crystal & symmetry & method & result \\
\hline
ScMgSi & Pnma & r2SCAN & volume 19.0 Å³/atom \\
MgAl3Ge3 & R-3 & r2SCAN & resistivity times mean free path along worst axis 28.8 ×10⁻¹⁶ Ω m² \\
Y2MnNi3P4 & P-4m2 & r2SCAN & volume 14.7 Å³/atom \\
CaOsO3 & Pnma & r2SCAN & calculated band gap 0.00 eV \\